DFT results

We ran DD-RSH-CAM on an interstitial Ni atom (Ni$_\text{i}$) in zinc-blende boron nitride (remark: a lower state may be missing; less sure for a partly filled d or f shell; this method missed its lab check) and found that its transition level above valence band (0/-2) is 5.91 eV and its transition level below conduction band (0/-2) is 0.63 eV.

When the reaction SiHCl3(g) → SiHCl2* + Cl* (dissociative adsorption) at two bonded surface atoms (bare Si and bare Si) on otherwise H-covered Si(110) (1.25 nm² cell) is calculated with transition-state theory on HSE06-D3(BJ)//r2SCAN+rVV10 with a CCSD(T) cluster correction (remark: r2SCAN+rVV10 missed its lab check on barriers), the log10 of the rate constant of crossing the barrier in s⁻¹ (from the adsorbed state, 800 °C) is 10.4 and the log10 of the rate constant of crossing the barrier in s⁻¹ (from the adsorbed state, 1000 °C) is 10.6.

When gaseous BCl2(OH2) (name: aquadichloroboron) is calculated with ωB97M-V//ωB97X-D3(BJ) (remark: not checked against measurements; spin-contaminated), the vertical electron affinity is 0.13 eV.

When the gas-phase reaction SiI(CH3)3 → SiI(CH3)2 + CH3 is calculated with a collision-limit estimate on r2SCAN-D4//PBE0-D3(BJ) with Lindemann falloff (remark: not checked against measurements), the log10 of an upper bound on the rate constant in s⁻¹ (300 °C, in 100 Pa of N2) is -12.7.

When a C atom (bonded to O and 2 C, and to Si of the surface) of intact adsorbed hexafluoroacetylacetone (enol) on bare CoSi2(111), ending in a Si-Co-Si trilayer (coverage 0.91 per nm²) is calculated with PBEsol ΔSCF on r2SCAN+rVV10 geometries (remark: not checked against measurements), the core-level C 1s binding-energy shift (relative to C bonded to O and 2 C in gaseous Hhfac, 1.31, 1.36 and 1.52 Å from its heavy neighbours, after adding the adsorbate-free surface's work function) is -3.39 eV.

We ran ωB97M-V//ωB97X-D3(BJ) on the electron-induced heterolytic cleavage PO$_{2}$ → PO⁺ + O⁻ in the gas phase (remark: not checked against measurements) and found that its thermochemical threshold energy at 0 K is 11.94 eV.

We ran r2SCAN + transition-state theory on a substitutional H on an O site in amorphous indium gallium oxide (In/Ga = 3/1) (site-averaged value) (remark: a learned potential made the glass; not checked against measurements; in r2SCAN it would probably ionise first at some sites) and found that its log10 of the lowest-barrier hop's rate per second (charge +1, H moves among the metals, at 100 °C) is -9.0, its log10 of the lowest-barrier hop's rate per second (charge +1, H moves among the metals, at 250 °C) is -2.7 and its log10 of the lowest-barrier hop's rate per second (charge +1, H moves among the metals, at 400 °C) is 0.8.

We ran PBEsol on polar orthorhombic (Pca21) HfO2 with Ba on 3.12% of the cation sites and compensating vacancies on 1.56% of the O sites ((111) film at -3% biaxial strain, one quasi-random Hf31BaO63 cell, single domain, axis 1 the long one and 3 along the polarization as counted from fluorite) (remark: not checked against measurements) and found that its piezoelectric constant e33 is -2.26 C/m², its piezoelectric constant e31 is -1.21 C/m², its piezoelectric constant e32 is -1.94 C/m², its piezoelectric constant e15 is -0.12 C/m² and its piezoelectric constant e24 is 0.70 C/m².

When Ga-site Ti (TiGa) in β-gallium(III) oxide (octahedrally coordinated Ga site, q = +1) is calculated with r²SCAN, the displacement of Ti from the lattice site is 0.06 Å.

When a shorted capacitor of wurtzite Al0.67Sc0.33N (0001) between Pt(111) electrodes (8 cation planes thick, ordered alloy with zigzag chains of the rarer cation, fcc Pt strained to fit the film, abrupt single-domain model, with 1/3 N removed for each outermost cation at its top interface, polarized away from the top interface) is calculated with r2SCAN+rVV10 (remark: not checked against measurements; includes any change in the interface's reconstruction), the energy change from the stoichiometric interface (relative to N2 at 0 K, uncorrected) is 1.30 eV per N removed.

When interstitial H in a non-crystalline In-Ga-Zn mixed oxide (In:Ga:Zn = 1:2:1 by moles of metal) (number of atoms: 171, sample index: 1, Fermi level: CBM, reference: ½H$_{2}$) is calculated with HSE06 (remark: a learned potential made the glass; the activation energy is too high, to judge by measurements), the lowest formation energy plus long-range migration barrier (charge +1) is 0.53 eV.

When an O atom (bonded to 1 In, 1 Ga and 1 Zn; 3.35 Å from the defect) at an O vacancy holding one H (charge -1; as H on metal; the missing O was bonded to 2 In and 2 Zn; nearest metals In at 1.7 Å, Zn at 1.8 Å, In at 2.1 Å, Zn at 2.3 Å and Ga at 3.4 Å) in low-density amorphous InGaZnO$_{4}$ (5.24 g/cm³) is calculated with HSE06 on r2SCAN geometries (remark: such values missed their lab check; a learned potential made the glass; it may ionize in a larger cell; metals trap two of the electrons, and in HSE06 such forms are almost never as stable as charge +1; the sign means little, as η is near 1), the quadrupole coupling C_Q of ¹⁷O is 3.34 MHz.

When one Kr atom in Si$_{36}$O$_{75}$H$_{6}$ model of amorphous SiO$_{2}$ with a 1:6 OH-to-Si ratio (bottleneck in one glass cell, ring composition 10 Si + 10 O, center-to-nearest-atom distance 0.55 Å in the unperturbed host, shortest contact r(Kr···H) = 2.52 Å) is calculated with r2SCAN on r2SCAN+rVV10 geometries (remark: not checked against measurements; the glass is a bond-switching model), the barrier to permeation (highest point of the easiest path through the glass, relative to the free gas) is 2.53 eV and the barrier to diffusion (highest point of the easiest path through the glass, relative to the lowest site) is 2.58 eV.

When an O atom (bonded to 1 Ga and 2 Zn at 1.82 to 1.92 Å) in a-GaZnO (Ga:Zn = 1:2) (melt-quench model no. 1, without defects) is calculated with HSE06 on r2SCAN geometries (remark: such values missed their lab check; a learned potential made the glass), the quadrupole coupling C_Q of ¹⁷O is 5.14 MHz.

We ran B2GP-PLYP-D3(BJ)//ωB97X-D3(BJ) on the gas-phase dissociation Au(CNMe) → Au + CNMe (CNMe: methyl isocyanide) (remark: not checked against measurements) and found that its bond dissociation energy at 0 K is 1.02 eV.

We ran PBEsol ΔSCF on r2SCAN+rVV10 geometries on a C atom (in C5H7O2; bonded to O and 2 C; one of 2 alike) of reacted acetylacetone (enol) (split into C5H7O2 (on Hf) and H (on O)) on bare monoclinic HfO2(001) (coverage 0.95 per nm²) (remark: not checked against measurements; the surface is metastable, as it has a lower form; other products may be lower; less sure, as electrons probably drifted into a level that the hole pulls down) and found that its core-level C 1s binding-energy shift (relative to C bonded to O and 2 C in gaseous Hacac, 1.31, 1.38 and 1.49 Å from its heavy neighbours) is 0.18 eV.